{"compound": "orthorhombic MoCoNi", "space_group": "Imm2", "method": "r²SCAN", "Drude plasma energy ħΩ_p [eV]": 3.42, "root-mean-square Fermi velocity [×10⁵ m/s]": 2.78, "product of resistivity and mean free path [×10⁻¹⁶ Ω m²]": 13.9, "minimum plasma energy ħω_p [eV]": 3.15, "largest principal plasma frequency [eV]": 3.80, "resistivity–mean free path product along the best axis [×10⁻¹⁶ Ω m²]": 10.7}
{"compound": "monoclinic PdPt₂B₂", "space_group": "Cc", "method": "r²SCAN", "Drude plasma energy ħΩ_p [eV]": 4.55, "root-mean-square Fermi velocity [×10⁵ m/s]": 8.50, "product of resistivity and mean free path [×10⁻¹⁶ Ω m²]": 20.7, "minimum plasma energy ħω_p [eV]": 4.53, "largest principal plasma frequency [eV]": 4.57, "resistivity–mean free path product along the best axis [×10⁻¹⁶ Ω m²]": 19.3}
{"compound": "cubic RuIrGaAl", "space_group": "F4̄3m", "method": "r²SCAN", "Drude plasma energy ħΩ_p [eV]": 6.65, "root-mean-square Fermi velocity [×10⁵ m/s]": 9.77, "product of resistivity and mean free path [×10⁻¹⁶ Ω m²]": 10.9}
{"compound": "orthorhombic HfZrNiCu", "space_group": "Amm2", "method": "r²SCAN", "Drude plasma energy ħΩ_p [eV]": 3.21, "root-mean-square Fermi velocity [×10⁵ m/s]": 3.07, "product of resistivity and mean free path [×10⁻¹⁶ Ω m²]": 15.7, "minimum plasma energy ħω_p [eV]": 2.92, "largest principal plasma frequency [eV]": 3.69, "resistivity–mean free path product along the best axis [×10⁻¹⁶ Ω m²]": 13.1}
{"compound": "tetragonal NaAg₂BiO₄", "space_group": "P4/nmm", "method": "r²SCAN", "Drude plasma energy ħΩ_p [eV]": 1.72, "root-mean-square Fermi velocity [×10⁵ m/s]": 2.72, "product of resistivity and mean free path [×10⁻¹⁶ Ω m²]": 49.9, "minimum plasma energy ħω_p [eV]": 1.04, "largest principal plasma frequency [eV]": 1.97, "resistivity–mean free path product along the best axis [×10⁻¹⁶ Ω m²]": 40.0}
{"compound": "tetragonal LaAg₆Ga₂", "space_group": "P4/mmm", "method": "r²SCAN", "Drude plasma energy ħΩ_p [eV]": 4.71, "root-mean-square Fermi velocity [×10⁵ m/s]": 6.54, "product of resistivity and mean free path [×10⁻¹⁶ Ω m²]": 15.9, "minimum plasma energy ħω_p [eV]": 4.69, "largest principal plasma frequency [eV]": 4.75, "resistivity–mean free path product along the best axis [×10⁻¹⁶ Ω m²]": 15.8}
{"compound": "rhombohedral Cs₂NpIr₃O₁₂", "space_group": "R3̄m", "method": "r²SCAN", "Drude plasma energy ħΩ_p [eV]": 1.71, "root-mean-square Fermi velocity [×10⁵ m/s]": 2.41, "product of resistivity and mean free path [×10⁻¹⁶ Ω m²]": 44.7, "minimum plasma energy ħω_p [eV]": 0.86, "largest principal plasma frequency [eV]": 2.00, "resistivity–mean free path product along the best axis [×10⁻¹⁶ Ω m²]": 34.4}
{"compound": "Ca2Pd5Bi3", "space_group": "Cmc21", "method": "r²SCAN", "Drude plasma energy ħΩ_p [eV]": 2.62, "root-mean-square Fermi velocity [×10⁵ m/s]": 4.00, "product of resistivity and mean free path [×10⁻¹⁶ Ω m²]": 30.4, "minimum plasma energy ħω_p [eV]": 1.39, "largest principal plasma frequency [eV]": 3.68, "resistivity–mean free path product along the best axis [×10⁻¹⁶ Ω m²]": 16.2}
{"compound": "ScTiGe", "space_group": "P4/nmm", "method": "r²SCAN", "Drude plasma energy ħΩ_p [eV]": 1.84, "root-mean-square Fermi velocity [×10⁵ m/s]": 1.97, "product of resistivity and mean free path [×10⁻¹⁶ Ω m²]": 31.1, "minimum plasma energy ħω_p [eV]": 1.35, "largest principal plasma frequency [eV]": 2.05, "resistivity–mean free path product along the best axis [×10⁻¹⁶ Ω m²]": 25.8}
{"compound": "hexagonal Zr₄C₂SbSe", "space_group": "P6̄m2", "method": "r²SCAN", "Drude plasma energy ħΩ_p [eV]": 3.79, "root-mean-square Fermi velocity [×10⁵ m/s]": 5.05, "product of resistivity and mean free path [×10⁻¹⁶ Ω m²]": 18.3, "minimum plasma energy ħω_p [eV]": 2.27, "largest principal plasma frequency [eV]": 4.36, "resistivity–mean free path product along the best axis [×10⁻¹⁶ Ω m²]": 13.6}
{"compound": "tetragonal Ca₂Pd₃AuSb₄", "space_group": "P4̄m2", "method": "r²SCAN", "Drude plasma energy ħΩ_p [eV]": 3.99, "root-mean-square Fermi velocity [×10⁵ m/s]": 6.70, "product of resistivity and mean free path [×10⁻¹⁶ Ω m²]": 21.7, "minimum plasma energy ħω_p [eV]": 3.46, "largest principal plasma frequency [eV]": 4.23, "resistivity–mean free path product along the best axis [×10⁻¹⁶ Ω m²]": 19.0}
{"compound": "tetragonal Sc₂Mg₂PtCuZn₂", "space_group": "P4̄m2", "method": "r²SCAN", "Drude plasma energy ħΩ_p [eV]": 5.13, "root-mean-square Fermi velocity [×10⁵ m/s]": 5.71, "product of resistivity and mean free path [×10⁻¹⁶ Ω m²]": 11.4, "minimum plasma energy ħω_p [eV]": 5.04, "largest principal plasma frequency [eV]": 5.17, "resistivity–mean free path product along the best axis [×10⁻¹⁶ Ω m²]": 11.2}
{"compound": "tetragonal Ca₂Pt₅Cu₂In", "space_group": "P4/mbm", "method": "r²SCAN", "Drude plasma energy ħΩ_p [eV]": 3.66, "root-mean-square Fermi velocity [×10⁵ m/s]": 4.74, "product of resistivity and mean free path [×10⁻¹⁶ Ω m²]": 19.2, "minimum plasma energy ħω_p [eV]": 3.23, "largest principal plasma frequency [eV]": 4.38, "resistivity–mean free path product along the best axis [×10⁻¹⁶ Ω m²]": 14.0}
{"compound": "trigonal Zr₂Cu₃AuAl₂", "space_group": "P3m1", "method": "r²SCAN", "Drude plasma energy ħΩ_p [eV]": 3.39, "root-mean-square Fermi velocity [×10⁵ m/s]": 4.34, "product of resistivity and mean free path [×10⁻¹⁶ Ω m²]": 19.9, "minimum plasma energy ħω_p [eV]": 3.04, "largest principal plasma frequency [eV]": 3.55, "resistivity–mean free path product along the best axis [×10⁻¹⁶ Ω m²]": 18.9}
{"compound": "tetragonal MgCrPd₁₄", "space_group": "P4/mmm", "method": "r²SCAN", "Drude plasma energy ħΩ_p [eV]": 4.50, "root-mean-square Fermi velocity [×10⁵ m/s]": 2.94, "product of resistivity and mean free path [×10⁻¹⁶ Ω m²]": 8.66, "minimum plasma energy ħω_p [eV]": 4.14, "largest principal plasma frequency [eV]": 4.66, "resistivity–mean free path product along the best axis [×10⁻¹⁶ Ω m²]": 8.25}
{"compound": "CoIr2Ge4", "space_group": "C2/m", "method": "r²SCAN", "Drude plasma energy ħΩ_p [eV]": 4.14, "root-mean-square Fermi velocity [×10⁵ m/s]": 4.80, "product of resistivity and mean free path [×10⁻¹⁶ Ω m²]": 15.0, "minimum plasma energy ħω_p [eV]": 2.73, "largest principal plasma frequency [eV]": 5.70, "resistivity–mean free path product along the best axis [×10⁻¹⁶ Ω m²]": 8.65}
{"compound": "cubic CaLaPtCu", "space_group": "F4̄3m", "method": "r²SCAN", "Drude plasma energy ħΩ_p [eV]": 4.69, "root-mean-square Fermi velocity [×10⁵ m/s]": 5.44, "product of resistivity and mean free path [×10⁻¹⁶ Ω m²]": 12.6}
{"compound": "hexagonal Hf₄AuGeN₂", "space_group": "P6̄m2", "method": "r²SCAN", "Drude plasma energy ħΩ_p [eV]": 3.79, "root-mean-square Fermi velocity [×10⁵ m/s]": 5.09, "product of resistivity and mean free path [×10⁻¹⁶ Ω m²]": 19.3, "minimum plasma energy ħω_p [eV]": 2.15, "largest principal plasma frequency [eV]": 4.38, "resistivity–mean free path product along the best axis [×10⁻¹⁶ Ω m²]": 15.0}
{"compound": "Mg4RhCu", "space_group": "P4/mmm", "method": "r²SCAN", "Drude plasma energy ħΩ_p [eV]": 6.03, "root-mean-square Fermi velocity [×10⁵ m/s]": 9.39, "product of resistivity and mean free path [×10⁻¹⁶ Ω m²]": 13.2, "minimum plasma energy ħω_p [eV]": 5.54, "largest principal plasma frequency [eV]": 6.27, "resistivity–mean free path product along the best axis [×10⁻¹⁶ Ω m²]": 12.3}
{"compound": "orthorhombic Sc₆NiAg₂", "space_group": "Amm2", "method": "r²SCAN", "Drude plasma energy ħΩ_p [eV]": 1.96, "root-mean-square Fermi velocity [×10⁵ m/s]": 1.76, "product of resistivity and mean free path [×10⁻¹⁶ Ω m²]": 25.4, "minimum plasma energy ħω_p [eV]": 1.70, "largest principal plasma frequency [eV]": 2.36, "resistivity–mean free path product along the best axis [×10⁻¹⁶ Ω m²]": 20.0}
{"compound": "tetragonal MnPtCu₂", "space_group": "P4/mmm", "method": "r²SCAN", "Drude plasma energy ħΩ_p [eV]": 5.62, "root-mean-square Fermi velocity [×10⁵ m/s]": 8.76, "product of resistivity and mean free path [×10⁻¹⁶ Ω m²]": 14.6, "minimum plasma energy ħω_p [eV]": 5.54, "largest principal plasma frequency [eV]": 5.66, "resistivity–mean free path product along the best axis [×10⁻¹⁶ Ω m²]": 13.6}
{"compound": "orthorhombic YbY₂RhPd₂Pb₃", "space_group": "Amm2", "method": "r²SCAN", "Drude plasma energy ħΩ_p [eV]": 2.26, "root-mean-square Fermi velocity [×10⁵ m/s]": 2.15, "product of resistivity and mean free path [×10⁻¹⁶ Ω m²]": 26.9, "minimum plasma energy ħω_p [eV]": 1.57, "largest principal plasma frequency [eV]": 3.19, "resistivity–mean free path product along the best axis [×10⁻¹⁶ Ω m²]": 14.9}
{"compound": "orthorhombic Mo₂RhIr₅", "space_group": "Amm2", "method": "r²SCAN", "Drude plasma energy ħΩ_p [eV]": 5.16, "root-mean-square Fermi velocity [×10⁵ m/s]": 5.01, "product of resistivity and mean free path [×10⁻¹⁶ Ω m²]": 9.89, "minimum plasma energy ħω_p [eV]": 4.90, "largest principal plasma frequency [eV]": 5.41, "resistivity–mean free path product along the best axis [×10⁻¹⁶ Ω m²]": 9.22}
{"compound": "tetragonal RuIn₂", "space_group": "P4/mmm", "method": "r²SCAN", "Drude plasma energy ħΩ_p [eV]": 5.90, "root-mean-square Fermi velocity [×10⁵ m/s]": 8.22, "product of resistivity and mean free path [×10⁻¹⁶ Ω m²]": 11.8, "minimum plasma energy ħω_p [eV]": 5.07, "largest principal plasma frequency [eV]": 6.28, "resistivity–mean free path product along the best axis [×10⁻¹⁶ Ω m²]": 10.7}